{"compound": "tetragonal Hf3Si2 (110)/cubic AlSb (110) interface", "method": "r2SCAN+rVV10", "remark": "this method failed a lab check: work of separation", "interfacial work of separation [J m⁻²]": 2.41}
{"compound": "tetragonal GeO2 (110)/tetragonal InGaAs2 (100) [zincblende (110)] stack, lattice match 2", "method": "r2SCAN+rVV10 with HSE06 band edges", "valence band offset E_v(film) − E_v(substrate) [eV]": -2.88, "conduction band offset E_c(film) − E_c(substrate) [eV]": 0.311}
{"compound": "SrHfO3/SrZr0.75Hf0.25O3 on Ca0.5Pb0.5HfO3(001)", "method": "a dielectric-dependent hybrid+SOC", "valence band offset E_v(first layer) − E_v(second layer) [eV]": 0.0220, "calculated band gap E_g of the first layer [eV]": 6.40, "calculated band gap E_g of the second layer [eV]": 6.01}
{"compound": "Cr(110) on YOF(0001) (rhombohedral oxyfluoride structure)", "method": "r2SCAN+rVV10", "remark": "this method failed a lab check: a work of adhesion's change between two substrates", "interfacial work of separation [J m⁻²]": 0.650, "effective work of adhesion min(W_sep, 2γ_metal) [J m⁻²]": 0.655, "angle of contact [degrees]": 142}
{"compound": "monoclinic ScOF", "space_group": "P21/c", "method": "r2SCAN", "work of adhesion at the interface with Ag(001) calculated with the r2SCAN functional [J m⁻²]": 0.29, "γ_int with Ag(001) (r2SCAN) [J m⁻²]": 1.62, "r2SCAN wetting ratio with Ag(001)": 0.14}
{"compound": "Cmcm La3TaO7(100) on I-43d Bi4Ge3O12(100)", "method": "r2SCAN+rVV10 with HSE06 band edges", "valence band offset E_v(film) − E_v(substrate) [eV]": 1.72, "conduction band offset E_c(film) − E_c(substrate) [eV]": 2.06}
{"compound": "cubic BP (111)B/orthorhombic Ca2SnO4 (010) stack", "method": "r2SCAN+rVV10 with HSE06 band edges", "valence band offset E_v(film) − E_v(substrate) [eV]": 3.24, "conduction band offset E_c(film) − E_c(substrate) [eV]": 0.718}
{"compound": "rhombohedral MoS2 (0001)/high-temperature BaSiO3 (001) interface", "method": "r2SCAN+rVV10", "interfacial work of separation [J m⁻²]": 0.339, "shortest interfacial contact distance [Å]": 2.97, "interfacial dipole energy [eV]": 0.502}